{"formula": "pre-reaction complex in the gas-phase reaction of HF with cyclo[NHSiH2NHSiH2] to give NH2SiH2NHSiH2F", "case": "singlet; second reactant: a molecular model of a silazane ring of two Si; surface modeled: silicon nitride", "xc": "ωB97X-D3(BJ)", "r(Si–F) for the bond made in the reaction [Å]": 3.57, "Si-F Mayer bond order (bond formed by the reaction)": 0.03}
{"formula": "gaseous SiF3", "case": "name: silicon trifluoride", "xc": "ωB97X-D3(BJ)", "r(Si-F) (center to ligand) [Å]": 1.588, "θ(F–Si–F) [degrees]": 108}
{"formula": "gas-phase adduct of RuF5 with Si2H6 preceding the silylation step that forms Ru(SiH3)F4 and SiH3F", "case": "spin multiplicity 4", "xc": "ωB97X-D3(BJ)", "r(Si–F) for the bond made in the reaction [Å]": 3.06, "Si-F Mayer bond order (bond formed by the reaction)": 0.00}
{"formula": "the product complex of the gas-phase ligand exchange NbF5 + Si2H6 → NbHF4 + SiH3SiH2F", "case": "singlet", "xc": "ωB97X-D3(BJ)", "r(Si–F) for the bond made in the reaction [Å]": 1.66, "Si-F Mayer bond order (bond formed by the reaction)": 0.84}
{"formula": "gaseous SiF2I2", "xc": "PBE0-D3(BJ)", "Si-F bond length [Å]": 1.58, "Si-I bond length [Å]": 2.40}
{"formula": "TS of the ligand exchange IrF6(g) + SiH2Cl2(g) → IrClF5(g) + SiH2ClF(g)", "case": "quartet path, step 2 of 2", "xc": "ωB97X-D3(BJ)", "r(Si–F) for the bond made in the reaction [Å]": 1.63, "Si-F Mayer bond order (bond formed by the reaction)": 0.91}
{"formula": "gaseous SiF3(OSiH3)", "xc": "PBE0-D3(BJ)", "Si-L bond length (L bound through F) [Å]": 1.570, "Si-L bond length (L bound through O) [Å]": 1.584, "IAO charge on the central Si [e]": 2.08, "Q_Bader of the central Si [e]": 3.34}
{"formula": "gaseous SiFCl2Br", "case": "name: bromodichlorofluorosilane", "xc": "ωB97X-D3(BJ)", "Si–F distance [Å]": 1.580, "r(Si-Cl) (center to ligand) [Å]": 2.013, "Si–Br distance [Å]": 2.171, "θ_Br-Si-Cl [degrees]": 111, "θ_Br-Si-F [degrees]": 109, "θ(Cl–Si–Cl) [degrees]": 110}
{"formula": "gaseous SiF(OH)", "case": "name: fluoro(hydroxo)silicon", "xc": "ωB97X-D3(BJ)", "Si–F distance [Å]": 1.625, "Si–O distance [Å]": 1.641, "θ_F-Si-O [degrees]": 101}
{"formula": "transition state in the aqueous cleavage of the Si-F bond of Si(SiH3)3-F (a cluster model of silicon after a halogen's etch) by water (helped by NH4⁺)", "case": "3 further explicit waters, etchant at 1 mol/L, direct path with no adduct; at this point: Si-O forms, Si-F breaks and 4 H transfers", "xc": "B3LYP-D4/C-PCM", "interatomic distance r(Si-F) for the bond to the departing group [Å]": 2.147, "imag. freq. (abs. value) [cm^-1]": 99, "internuclear distance of the nascent Si–O bond [Å]": 1.811, "attack angle relative to the bond to the leaving group [degrees]": 167}
{"formula": "gaseous SiF2BrI⁺", "case": "doublet, cation of: bromodifluoroiodosilane", "xc": "ωB97X-D3(BJ)", "r(Si-F) (center to ligand) [Å]": 1.552, "Si–Br distance [Å]": 2.160, "Si–I distance [Å]": 2.455, "θ_Br-Si-F [degrees]": 116, "θ_Br-Si-I [degrees]": 89, "θ(F–Si–F) [degrees]": 113}
{"formula": "gas-phase silylation TS for WF6 + Si2Cl6 → W(SiCl3)F5 + SiCl3F", "case": "reaction path with 2S+1 = 1", "xc": "ωB97X-D3(BJ)", "distance between the Si and F atoms of the bond being made [Å]": 1.75, "Mayer's bond order for the nascent silicon-fluorine bond": 0.64}
{"formula": "second transition state in the aqueous cleavage of the Si-F bond of Si(OSiH3)(OH)2-F (a cluster model of fluorinated SiO2) by acid hydrolysis with H3O⁺", "case": "3 further explicit waters, etchant at 1 mol/L, associative path; at this point: H transfer", "xc": "B3LYP-D4/C-PCM", "interatomic distance r(Si-F) for the bond to the departing group [Å]": 1.719, "imag. freq. (abs. value) [cm^-1]": 408}
{"formula": "gaseous SiF2(OH)⁺", "case": "singlet, cation of: difluoro(hydroxo)silicon", "xc": "ωB97X-D3(BJ)", "r(Si-F) (center to ligand) [Å]": 1.528, "Si–O distance [Å]": 1.547, "θ(F–Si–F) [degrees]": 117, "smallest ∠(F–Si–O) [degrees]": 118, "widest F–Si–O angle [degrees]": 124}
{"formula": "gaseous SiF2(OEt)⁺", "case": "singlet, cation of: ethoxodifluorosilicon", "xc": "ωB97X-D3(BJ)", "r(Si-F) (center to ligand) [Å]": 1.538, "Si–O distance [Å]": 1.530, "θ(F–Si–F) [degrees]": 114, "smallest ∠(F–Si–O) [degrees]": 120, "widest F–Si–O angle [degrees]": 126}
{"formula": "third transition state in the aqueous cleavage of the Si-F bond of Si(OSiH3)3-F (a cluster model of fluorinated SiO2) by water", "case": "3 further explicit waters, in pure water, associative path; at this point: H transfer", "xc": "B3LYP-D4/C-PCM", "interatomic distance r(Si-F) for the bond to the departing group [Å]": 1.711, "imag. freq. (abs. value) [cm^-1]": 463}
{"formula": "saddle point of the gas-phase HF + c-(CH2SiH2CH2SiH2) → CH3SiH2CH2SiH2F reaction", "case": "singlet path; second reactant: a molecular model of a carbosilane ring of two Si; surface modeled: a low-k organosilicate", "xc": "ωB97X-D3(BJ)", "distance between the Si and F atoms of the bond being made [Å]": 2.00, "Mayer's bond order for the nascent silicon-fluorine bond": 0.47}
{"formula": "third intermediate in the aqueous cleavage of the Si-F bond of SiF3-F by HO2⁻ (keeping its O-O bond)", "case": "3 further explicit waters, etchant at 1 mol/L, associative path; at this point: adduct", "xc": "B3LYP-D4/C-PCM", "interatomic distance r(Si-F) for the bond to the departing group [Å]": 1.684}
{"formula": "gaseous SiF3(O2CH)", "case": "name: trifluoro(formato)silane", "xc": "ωB97X-D3(BJ)", "r(Si-F) (center to ligand) [Å]": 1.569, "length of the shortest bond between central Si and ligand O [Å]": 1.646, "longest Si(center)–O(ligand) distance [Å]": 2.892, "F-Si-F bond angle (min.) [degrees]": 109, "θ_max(F–Si–F) [degrees]": 110, "smallest ∠(F–Si–O) [degrees]": 84}
{"formula": "first transition state in the aqueous cleavage of the Si-F bond of SiH(SiH3)2-F (a cluster model of silicon after a halogen's etch) by OH⁻", "case": "3 further explicit waters, etchant at 1 mol/L, associative path; at this point: Si-O forms and 2 H transfers", "xc": "B3LYP-D4/C-PCM", "interatomic distance r(Si-F) for the bond to the departing group [Å]": 1.679, "imag. freq. (abs. value) [cm^-1]": 723, "internuclear distance of the nascent Si–O bond [Å]": 2.505, "attack angle relative to the bond to the leaving group [degrees]": 176}
{"formula": "product complex of the gas-phase ligand exchange IrF6 + SiH3N(CH3)2 → Ir(N(CH3)2)F5 + SiH3F", "case": "spin multiplicity 4", "xc": "ωB97X-D3(BJ)", "r(Si–F) for the bond made in the reaction [Å]": 1.62, "Si-F Mayer bond order (bond formed by the reaction)": 0.98}
{"formula": "gas-phase silylation TS for TiF4 + Si2H6 → Ti(SiH3)F3 + SiH3F", "case": "reaction path with 2S+1 = 1", "xc": "ωB97X-D3(BJ)", "distance between the Si and F atoms of the bond being made [Å]": 1.78, "Mayer's bond order for the nascent silicon-fluorine bond": 0.66}
{"formula": "ligand redistribution SiF4(g) + AlH(CH3)2(g) → SiHF3(g) + Al(CH3)2F(g)", "xc": "ωB97X-D3(BJ)", "bond length r(Si–F) (reactant 1, reacting bond) [Å]": 1.57, "Si–F Mayer bond order in the first reactant (reacting bond)": 1.20, "Si partial charge in the first reactant (Hirshfeld scheme) [e]": 0.69, "length of the aluminum–hydrogen bond that reacts in the second reactant [Å]": 1.59, "Mayer bond order in reactant 2 of the Al–H bond involved in the reaction": 0.94, "q(Al) (Hirshfeld, second reactant) [e]": 0.55}
{"formula": "gaseous SiF2ClBr", "case": "name: bromochlorodifluorosilane", "xc": "ωB97X-D3(BJ)", "r(Si-F) (center to ligand) [Å]": 1.576, "Si–Cl distance [Å]": 2.008, "Si–Br distance [Å]": 2.165, "θ_Br-Si-Cl [degrees]": 112, "θ_Br-Si-F [degrees]": 109, "θ_Cl-Si-F [degrees]": 109}